compound; symmetry; system; functional; remark; result
Cu3RhAl4; Cmmm, orthorhombic; -; DFT (LDA); -; E_form -0.46 eV atom⁻¹
Na4H4TeSSe2; Cm, monoclinic; -; DFT-HSE06; -; E_form -0.62 eV atom⁻¹
AgNaSn2Cl6; R3; -; HSE06+BSE; -; "E_b (lowest direct exciton) 1.429 eV; optical gap (lowest bright exciton) 2.998 eV; refractive index n at 589 nm with electron-hole interaction 2.114"
CrNb2CN2; Immm, orthorhombic; -; DFT-PBEsol; -; volume 10.1 Å³/atom
double perovskite Ba2ScNbO6; -; -; r2SCAN+D3(BJ)-ATM; without LO-TO splitting; highest optical phonon frequency at Γ 801 cm-1
BeZnSe2; P-4m2, tetragonal; -2% uniaxial strain along [001]; DFT-HSE06; -; calculated minimum direct band gap 3.562 eV
W2TiSi2C5; R3m, rhombohedral; -; r2SCAN+rVV10; -; E_form 0.13 eV atom⁻¹
HgSnSTe; C2/m, monoclinic; on the lattice of PbSnSTe; DFT-HSE06; -; mean density of states in a window of roughly ±0.2 eV centred on E_F 0.365 states/eV per atom
Ge3S2Se; Cmcm, orthorhombic; -; DFT-PBEsol; without LO-TO splitting; highest optical phonon frequency at Γ 199 cm-1
Ti3Pt; Pm-3n, cubic; -1% biaxial strain in the (111) plane; DFT-HSE06; -; "mean density of states in a window of roughly ±0.2 eV centred on E_F 0.861 states/eV per atom; strain energy E_s 2.265 meV per atom; avg. in-plane stress (+ = tension) -2.299 GPa"
Ba4AsTe2I; I4/mmm, tetragonal; on the lattice of Ba4SbTe2I; WC; -; calculated minimum direct band gap 0.913 eV
Al7InO12; Pm, monoclinic; -; DFT-r2SCAN; -; "ρ 3.662 g/cc; mean nearest-neighbour distance 1.801 Å; unit-cell edge length a 5.453 Å; cell parameter along the b axis 2.864 Å; cell angle beta (conventional cell) 91.36 deg; average distance from the Al site to the atoms in its nearest-neighbour shell 2.249 Å"
Cd3HgS2Se2; R3m; -; r2SCAN+D3(BJ)-ATM; -; effective mass of electrons 0.07 m_0
BaCa3O4; Cmmm, orthorhombic; -; PBEsol+D3(BJ); doubtful: it includes the strain energy of another functional's geometry; E_form -2.99 eV atom⁻¹
CuGa3P2S2; P-4m2, tetragonal; -; HSE12; -; calculated minimum direct band gap 2.342 eV
AgIr7; P4/mmm, tetragonal; -; GFN1-xTB (tight binding); -; lowest Γ-point phonon frequency excluding acoustic modes (imaginary reported as negative) 32.73 cm-1
Sn3C3Si2; P3m1, trigonal; -; SCAN+rVV10; -; volume 16.7 Å³/atom
BiRhI6; C2, monoclinic; -; PET-MAD-S 1.6+D3(BJ) (machine-learned potential); -; K_0 14 GPa
Rh4Pt; I4/m, tetragonal; -; DFT-r2SCAN; -; lowest Γ-point phonon frequency excluding acoustic modes (imaginary reported as negative) 151.5 cm-1
MoAl; Cmmm, orthorhombic; on the lattice of NbAl; rSCAN; -; "mean density of states in a window of roughly ±0.2 eV centred on E_F 0.803 states/eV per atom; mean magnitude of the group velocity on the Fermi surface 5.664 10⁵ m/s"
Ca3LaFe4C4; I4mm, tetragonal; -; DFT-PBEsol; without LO-TO splitting; highest optical phonon frequency at Γ 628 cm-1
Ni3Pd; I4/mmm, tetragonal; on the lattice of Pt3Pd; DFT-PBEsol; -; "mean density of states in a window of roughly ±0.2 eV centred on E_F 2.146 states/eV per atom; mean magnitude of the group velocity on the Fermi surface 1.989 10⁵ m/s; spin polarization near E_F -82.80 %; highest spin moment of any atom 0.828 μ_B"
MgVO3; Cmcm, orthorhombic; -2% uniaxial strain along [001]; DFT-HSE06; -; lowest Γ-point phonon frequency excluding acoustic modes (imaginary reported as negative) 102.6 cm-1
LiLa2TaS4O2; P1; -; vdW-DF2; -; E_form -2.45 eV atom⁻¹